Formula  Symmetry  Case  Functional  Remark  Result
CdHgTe2  P4/mmm, tetragonal  -  PBEsol  -  electronic DOS in a window of about ±0.2 eV centered on the Fermi energy 0.470 states/eV per atom; average Fermi velocity 6.899 10⁵ m/s; arithmetic mean of the Voigt and Reuss shear moduli 23.34 GPa; Hill-averaged Young's modulus 61.73 GPa; C11 87.57 GPa; C12 51.77 GPa
MnRhPdGa  F-43m, cubic  -  r²SCAN  -  electronic DOS in a window of about ±0.2 eV centered on the Fermi energy 0.433 states/eV per atom; average Fermi velocity 5.256 10⁵ m/s; spin polarisation near the Fermi level -3.05 %; maximum site-projected spin moment 4.011 Bohr magnetons
Sn2TaSe4Te2  P3m1  -  rev-vdW-DF2  -  electronic DOS in a window of about ±0.2 eV centered on the Fermi energy 0.582 states/eV per atom
MnPtNiGa  F-43m, cubic  at p = 8 GPa  r²SCAN  -  electronic DOS in a window of about ±0.2 eV centered on the Fermi energy 0.569 states/eV per atom; average Fermi velocity 5.243 10⁵ m/s; spin polarisation near the Fermi level -40.30 %; maximum site-projected spin moment 3.797 Bohr magnetons
Sc5PtAu4  P4/mmm  -  LAK  -  electronic DOS in a window of about ±0.2 eV centered on the Fermi energy 0.614 states/eV per atom
MgCo4Zn3  P4/mmm, tetragonal  -  PBEsol+SOC  -  electronic DOS in a window of about ±0.2 eV centered on the Fermi energy 1.376 states/eV per atom; maximum site-projected spin moment 1.348 Bohr magnetons; largest single-atom μ_orb (magnitude) 0.111 Bohr magnetons
TaSn2  P6222  -  PBEsol  -  electronic DOS in a window of about ±0.2 eV centered on the Fermi energy 0.504 states/eV per atom
RhSi2  Fm-3m  -  rMS-RPBEl  -  electronic DOS in a window of about ±0.2 eV centered on the Fermi energy 0.338 states/eV per atom; average Fermi velocity 8.346 10⁵ m/s
ReZrSe4  Cmmm, orthorhombic  -  r²SCAN+SOC  -  electronic DOS in a window of about ±0.2 eV centered on the Fermi energy 0.521 states/eV per atom; maximum site-projected spin moment 1.409 Bohr magnetons; largest single-atom μ_orb (magnitude) 0.007 Bohr magnetons
WIrCoCu  F-43m, cubic  at p = 2 GPa  PBEsol  -  electronic DOS in a window of about ±0.2 eV centered on the Fermi energy 0.593 states/eV per atom; average Fermi velocity 2.679 10⁵ m/s; spin polarisation near the Fermi level 52.06 %; maximum site-projected spin moment 0.923 Bohr magnetons
TiTa2Cu  P4mm  -  MS-B86bl  -  electronic DOS in a window of about ±0.2 eV centered on the Fermi energy 0.944 states/eV per atom; average Fermi velocity 3.670 10⁵ m/s
TiTaO4  I-4m2, tetragonal  -0.8% isotropic strain within the (001) plane  PBEsol  -  electronic DOS in a window of about ±0.2 eV centered on the Fermi energy 0.684 states/eV per atom; spin polarisation near the Fermi level 84.00 %; maximum site-projected spin moment 0.597 Bohr magnetons; ΔE vs. the undeformed cell 1.508 meV atom⁻¹; avg. in-plane stress (+ = tension) -2.129 GPa
CdSn4Se5  I4/mmm  -  LDA  -  electronic DOS in a window of about ±0.2 eV centered on the Fermi energy 0.051 states/eV per atom
NbCo2Pb  Fm-3m  on the lattice of NbCo2Sn  HSE06  -  electronic DOS in a window of about ±0.2 eV centered on the Fermi energy 0.205 states/eV per atom; spin polarisation near the Fermi level 98.05 %; maximum site-projected spin moment 1.564 Bohr magnetons
Mg2Sc2Co  I4/mmm, tetragonal  at p = 8 GPa  PBEsol+SOC  doubtful: the k-mesh, or the interpolation on it, may be too coarse  electronic DOS in a window of about ±0.2 eV centered on the Fermi energy 0.532 states/eV per atom; maximum site-projected spin moment 0.573 Bohr magnetons
Mn4CoPtNi4  P4/m, tetragonal  +1% isotropic strain within the (001) plane  optB86b-vdW  not the ground state  electronic DOS in a window of about ±0.2 eV centered on the Fermi energy 1.021 states/eV per atom; spin polarisation near the Fermi level 29.23 %; maximum site-projected spin moment 3.009 Bohr magnetons